DFT results

With LAK on r2SCAN geometries, we obtain for an O atom (bonded to 3 In; 1.97 Å from the defect) at interstitial H (charge +1; as a hydroxyl; nearest metals In at 2.4 Å, In at 2.6 Å, In at 2.6 Å, In at 2.8 Å and In at 2.9 Å) in indium gallium oxide (amorphous, 3 In per 1 Ga) (remark: such values missed their lab check; a learned potential made the glass) a quadrupole coupling C_Q of ¹⁷O of 4.92 MHz.

With r2SCAN, we obtain for an O atom (bonded to 2 Ga and 1 Zn; 3.90 Å from the defect) at an O vacancy holding one H (charge +1; as H on metal; the missing O was bonded to 2 Ga and 1 Zn; nearest metals Ga at 1.9 Å, Zn at 2.0 Å, Ga at 2.5 Å, Ga at 2.5 Å and Zn at 3.5 Å) in amorphous Ga-Zn oxide (Ga:Zn = 2:1) (remark: such values missed their lab check; a learned potential made the glass; includes a lasting rearrangement of the glass) a quadrupole coupling C_Q of ¹⁷O of 5.31 MHz and a field-gradient asymmetry η of 0.19.

Calculations on an O atom (bonded to 2 Ga and 1 Zn; 4.00 Å from the defect) at interstitial H (charge +1; as a hydroxyl; nearest metals Ga at 2.3 Å, Ga at 2.4 Å, Zn at 2.5 Å, Zn at 2.9 Å and Ga at 3.1 Å) in amorphous In-Ga-Zn-O (In:Ga:Zn = 1:3:2) with LAK on r2SCAN geometries (remark: such values missed their lab check; a learned potential made the glass; includes a lasting rearrangement of the glass) yield a quadrupole coupling C_Q of ¹⁷O of 5.09 MHz.

Calculations on an O atom (bonded to 3 Ga; 2.99 Å from the defect) at interstitial H (charge +1; as a hydroxyl; nearest metals Ga at 2.3 Å, Ga at 2.3 Å, Ga at 2.5 Å, Ga at 2.5 Å and Ga at 3.1 Å) in Ga2O3 in the amorphous state with LAK on r2SCAN geometries (remark: such values missed their lab check; a learned potential made the glass) yield a quadrupole coupling C_Q of ¹⁷O of 6.96 MHz.

Calculations on an O atom (bonded to 2 In and 2 Ga; 3.83 Å from the defect) at interstitial H (charge +1; as a hydroxyl; nearest metals Ga at 2.4 Å, Ga at 2.6 Å, In at 2.7 Å, Ga at 2.8 Å and Ga at 3.0 Å) in amorphous In-Ga-Zn-O (In:Ga:Zn = 2:3:1) with HSE06 on r2SCAN geometries (remark: such values missed their lab check; a learned potential made the glass) yield a quadrupole coupling C_Q of ¹⁷O of 2.92 MHz.

With r2SCAN with semicore states, we obtain for an O atom (bonded to 3 In and 1 Ga at 1.87 to 2.56 Å) in amorphous In-Ga-Zn-O (In:Ga:Zn = 10:1:1) (sample 6, generated by quenching, no defect introduced) (remark: such values missed their lab check; a learned potential made the glass) a quadrupole coupling C_Q of ¹⁷O of 3.39 MHz.

With r2SCAN, we obtain for an O atom (neighbours Ga at 1.82 Å (which has 4 O), Zn at 1.92 Å (4 O), In at 2.10 Å (4 O); 2.59 Å from the defect) at an O vacancy with one H 2.1 Å away (charge -1; as H on metal; the missing O was bonded to 2 In, 1 Ga and 1 Zn; the metals nearest to the vacant site are In at 1.3 Å, In at 2.1 Å, Ga at 2.3 Å, Zn at 2.7 Å and Ga at 3.4 Å) in a-InGaZnO4 obtained at a quenching rate of 3 K ps⁻¹ (remark: such values missed their lab check; a learned potential made the glass; metals trap two of the electrons, and in HSE06 such forms are almost never as stable as charge +1) a quadrupole coupling C_Q of ¹⁷O of 4.77 MHz and a field-gradient asymmetry η of 0.50.

With r2SCAN, we obtain for an O atom (bonded to 2 In and 1 Ga; to 2 In and 2 Ga without the defect; 3.37 Å from the defect) at an O vacancy (charge +2; the missing O was bonded to 3 Ga; nearest metals Ga at 1.9 Å, Ga at 2.1 Å, Ga at 2.4 Å, Ga at 3.1 Å and In at 3.3 Å) in amorphous In-Ga oxide (In:Ga = 1:2) (remark: such values missed their lab check; a learned potential made the glass) a quadrupole coupling C_Q of ¹⁷O of 4.27 MHz and a field-gradient asymmetry η of 0.79.

With LAK on r2SCAN geometries, we obtain for an O atom (bonded to 3 In and 1 Zn; to 2 In and 2 Zn without the defect; 2.44 Å from the defect) at an O vacancy holding one H (charge +1; as H on metal; the missing O was bonded to 2 In and 2 Zn; nearest metals Zn at 1.8 Å, Zn at 2.0 Å, In at 2.1 Å, In at 3.0 Å and In at 3.7 Å) in amorphous In-Zn oxide (In:Zn = 2:1) (remark: such values missed their lab check; a learned potential made the glass; includes a lasting rearrangement of the glass) a quadrupole coupling C_Q of ¹⁷O of -2.41 MHz.

Calculations on an O atom (bonded to 1 In, 1 Ga and 1 Zn at 1.82 to 2.07 Å) in amorphous In-Ga-Zn-O (In:Ga:Zn = 3:2:1) (sample 7, generated by quenching, no defect introduced) with LAK on r2SCAN geometries (remark: such values missed their lab check; a learned potential made the glass) yield a quadrupole coupling C_Q of ¹⁷O of 5.63 MHz.

With r2SCAN, we obtain for an O atom (bonded to 2 Ga and 1 Zn; 3.11 Å from the defect) at an O vacancy (charge 0; the missing O was bonded to 3 Ga and 1 Zn; nearest metals Ga at 1.4 Å, Ga at 1.8 Å, Ga at 2.4 Å, Zn at 2.5 Å and Ga at 3.7 Å) in amorphous In-Ga-Zn-O (In:Ga:Zn = 1:4:1) (remark: such values missed their lab check; a learned potential made the glass) a quadrupole coupling C_Q of ¹⁷O of 4.23 MHz and a field-gradient asymmetry η of 0.61.

With r2SCAN with semicore states, we obtain for an O atom (bonded to 1 In and 2 Ga at 1.90 to 2.13 Å) in indium gallium oxide (amorphous, 1 In per 1 Ga) (sample 8, generated by quenching, no defect introduced) (remark: such values missed their lab check; a learned potential made the glass) a quadrupole coupling C_Q of ¹⁷O of 4.28 MHz.

With HSE06 on r2SCAN geometries, we obtain for an O atom (bonded to 2 In and 2 Zn; 3.05 Å from the defect) at interstitial H (charge +1; as a hydroxyl; nearest metals In at 2.6 Å, In at 2.7 Å, In at 2.7 Å, In at 2.8 Å and In at 2.9 Å) in indium zinc oxide (amorphous, 1 In per 1 Zn) (remark: such values missed their lab check; a learned potential made the glass) a quadrupole coupling C_Q of ¹⁷O of 1.50 MHz.

Calculations on an O atom (bonded to 1 In and 2 Ga; 2.94 Å from the defect) at an O vacancy (charge +2; the missing O was bonded to 3 Ga; nearest metals Ga at 1.6 Å, Ga at 2.4 Å, Ga at 3.1 Å, In at 3.3 Å and Ga at 3.6 Å) in amorphous In-Ga oxide (In:Ga = 1:5) with r2SCAN (remark: such values missed their lab check; a learned potential made the glass; includes a lasting rearrangement of the glass) yield a quadrupole coupling C_Q of ¹⁷O of 6.21 MHz and a field-gradient asymmetry η of 0.46.

Calculations on an O atom (bonded to 1 Ga and 2 Zn; 3.07 Å from the defect) at interstitial H (charge -1; as H on metal; nearest metals Zn at 1.6 Å, Zn at 1.7 Å, Zn at 2.8 Å, Zn at 2.8 Å and Ga at 2.9 Å) in amorphous In-Ga-Zn-O (In:Ga:Zn = 1:3:6) with LAK on r2SCAN geometries (remark: such values missed their lab check; a learned potential made the glass; usually not the lowest form at this charge; includes a lasting rearrangement of the glass) yield a quadrupole coupling C_Q of ¹⁷O of 4.27 MHz.

Calculations on an O atom (bonded to 2 In and 3 Zn; to 2 In and 2 Zn without the defect; 3.61 Å from the defect) at an O vacancy holding two H (charge 0; as two H on metals; the missing O was bonded to 1 In and 3 Zn; nearest metals Zn at 1.9 Å, Zn at 2.0 Å, In at 2.1 Å, Zn at 2.7 Å and Zn at 2.9 Å) in indium zinc oxide (amorphous, 1 In per 2 Zn) with HSE06 on r2SCAN geometries (remark: such values missed their lab check; a learned potential made the glass) yield a quadrupole coupling C_Q of ¹⁷O of -2.25 MHz.